r²SCAN+rVV10 run on K2MgNpTe4 [P2/m] finished: Mg–Te nearest-neighbor distance = 3.02 Å, Np–Te nearest-neighbor distance = 3.03 Å, K–Te nearest-neighbor distance = 3.45 Å
DFT-r2SCAN run on Cu2TiAl [Fm-3m] finished: Cu–Al nearest-neighbor distance = 2.59 Å, Cu–Ti nearest-neighbor distance = 2.59 Å
DFT-r2SCAN run on HfNiCuIn [F-43m] finished: Hf–Cu nearest-neighbor distance = 2.72 Å, Hf–Ni nearest-neighbor distance = 2.72 Å, Ni–In nearest-neighbor distance = 2.72 Å
DFT-r2SCAN run on La7Co2Zn2 [Cmmm] finished: nearest-neighbour spacing d(Zn–Zn) = 2.44 Å, La–Co nearest-neighbor distance = 2.71 Å
DFT-r2SCAN run on Ca8Pd3Ag2 [Cmmm] finished: Ca–Pd nearest-neighbor distance = 3.03 Å, Ca–Ag nearest-neighbor distance = 3.12 Å
DFT-r2SCAN run on SrMg2PtIn [I4mm] finished: Mg–Pt nearest-neighbor distance = 2.70 Å, Pt–In nearest-neighbor distance = 2.71 Å, Sr–Pt nearest-neighbor distance = 3.39 Å
r²SCAN+rVV10 run on Ca8As5Cl [I-4] finished: Ca–As nearest-neighbor distance = 2.88 Å, Ca–Cl nearest-neighbor distance = 3.00 Å
DFT-r2SCAN run on MoCrCo2 [P4/mmm] finished: Cr–Co nearest-neighbor distance = 2.57 Å, Mo–Co nearest-neighbor distance = 2.57 Å
r²SCAN+rVV10 run on Sr6Si2NF [Fm-3m] finished: Sr–N nearest-neighbor distance = 2.47 Å, Sr–F nearest-neighbor distance = 2.61 Å, Sr–Si nearest-neighbor distance = 3.59 Å
DFT-r2SCAN run on YIr2P [I41/amd] finished: Ir–P nearest-neighbor distance = 2.24 Å, Y–Ir nearest-neighbor distance = 2.97 Å
DFT-r2SCAN run on Y4MgRu2Cu [R-3m] finished: Y–Cu nearest-neighbor distance = 2.91 Å, Y–Ru nearest-neighbor distance = 2.97 Å, Y–Mg nearest-neighbor distance = 3.06 Å
DFT-r2SCAN run on Sr2Ni4GeP3 [P4mm] finished: Ni–P nearest-neighbor distance = 2.22 Å, Ni–Ge nearest-neighbor distance = 2.33 Å, Sr–P nearest-neighbor distance = 3.17 Å
DFT-r2SCAN run on Cu4Au3Al [Immm] finished: nearest-neighbour spacing d(Cu–Cu) = 2.53 Å, Cu–Au nearest-neighbor distance = 2.64 Å, Au–Al nearest-neighbor distance = 2.69 Å
DFT-r2SCAN run on PtAgSb [F-43m] finished: Pt–Ag nearest-neighbor distance = 2.73 Å, Pt–Sb nearest-neighbor distance = 2.73 Å
DFT-r2SCAN run on ordered CaMg0.5Zn1.5 [R-3m] finished: Mg–Zn nearest-neighbor distance = 2.82 Å, Ca–Zn nearest-neighbor distance = 3.32 Å
r²SCAN+rVV10 run on C9H13ClN2O6 [P21] finished: H–O nearest-neighbor distance = 0.97 Å, H–N nearest-neighbor distance = 1.03 Å, C–H nearest-neighbor distance = 1.08 Å, C–O nearest-neighbor distance = 1.22 Å, O–N nearest-neighbor distance = 1.23 Å, nearest-neighbour spacing d(C–C) = 1.38 Å
DFT-r2SCAN run on Ag2Au4Zn5 [P2/m] finished: nearest-neighbour spacing d(Zn–Zn) = 2.56 Å, Au–Zn nearest-neighbor distance = 2.63 Å, Ag–Zn nearest-neighbor distance = 2.65 Å
r²SCAN+U run on BiCuRuO5 [C2/c] finished: Ru–O nearest-neighbor distance = 1.78 Å, Cu–O nearest-neighbor distance = 1.94 Å, Bi–O nearest-neighbor distance = 2.16 Å
DFT-r2SCAN run on La2ZrIr4Ga3 [P-4m2] finished: Ir–Ga nearest-neighbor distance = 2.49 Å, Zr–Ir nearest-neighbor distance = 2.66 Å, La–Ga nearest-neighbor distance = 3.24 Å
DFT-r2SCAN run on Ca2Au3Si [Cm] finished: Au–Si nearest-neighbor distance = 2.48 Å, Ca–Au nearest-neighbor distance = 3.05 Å
DFT-r2SCAN run on La2InSi2 [Pbam] finished: nearest-neighbour spacing d(Si–Si) = 2.38 Å, In–Si nearest-neighbor distance = 2.98 Å, La–Si nearest-neighbor distance = 3.11 Å
DFT-r2SCAN run on Bi6SbO12 [R-3] finished: Sb–O nearest-neighbor distance = 2.00 Å, Bi–O nearest-neighbor distance = 2.19 Å
r²SCAN+rVV10 run on Rh2Bi5 [C2/c] finished: Rh–Bi nearest-neighbor distance = 2.74 Å
r²SCAN+rVV10 run on Ag2HgSeBr2 [Cmc21] finished: Hg–Se nearest-neighbor distance = 2.50 Å, Ag–Se nearest-neighbor distance = 2.66 Å, Ag–Br nearest-neighbor distance = 2.69 Å